Calculated properties

Crystal  Case  Method  Remark  Result
interstitial H near the interface of SiO2 on the polar faces of 4H-SiC (model 3)  1.7 Å into the 4H-SiC from interface 1, the Si face, (0001), of 4H-SiC against SiO2, bonded to 1 C at charge +1, bonded to 3 Si at charge -1  HSE06  one site in one model; this method missed its lab check  Fermi level above the 4H-SiC VBM at which charge states +1 and -1 have equal formation energy 1.95 eV; +1/-1 charge-transition level with respect to the 4H-SiC CBM, positive below it 1.18 eV; ε(+1/-1) − E_VBM, a-SiO2 4.45 eV; (+1/-1) charge transition level below the CBM of amorphous SiO2 3.02 eV
Si-site vacancy in the interface region of Al2O3 on a 4H-SiC(0001) substrate  site bound to 4 C in 4H-SiC, 4.0 Å from interface 2, where its (000-1) carbon face meets Al2O3  HSE06  one site in one model; a metastable level; the defect moves or rebonds away from this site; includes a wider rearrangement of the stack; involves a charge that breaks a bond of the interface's own; this method missed its lab check  Fermi level above the 4H-SiC VBM at which charge states +1 and 0 have equal formation energy 1.55 eV; +1/0 charge-transition level with respect to the 4H-SiC CBM, positive below it 1.59 eV; ε(+1/0) − E_VBM, a-Al2O3 4.07 eV; (+1/0) charge transition level below the CBM of amorphous Al2O3 1.36 eV